Crystal & Symmetry & Case & Method & Remark & Result \\
\hline
m-hafnium dioxide & - & Na$_{\mathrm{Hf}}$ center, net spin moment: 1 μB for charge 0, 0 μB for charge -1, metastable defect configuration for charge 0 & r²SCAN & this method missed its lab check & acceptor ionization energy (0/−) 0.31 eV; (0/−) charge transition level below the CBM 4.27 eV \\
hafnium zirconate & Pc & Pt$_{\mathrm{Hf}}$ center, net spin moment: 0 μB for charge -2, 1 μB for charge -3, metastable defect configuration for charge -3 & DD-r2SCAN & one charge is never the lowest (negative U) & (2−/3−) charge transition level above the VBM 5.12 eV; (2−/3−) charge transition level below the CBM 1.22 eV \\